Simulation summary

| Formula | Symmetry | Functional | Electron effective mass [m_e] |
|---|---|---|---|
| mercury(I) bromide | I4/mmm, no. 139 | HSE06+D3 | 0.36 |
| Cs₂K₂Mg₄Sb₃As | I4mm, no. 107 | MVS | 0.33 |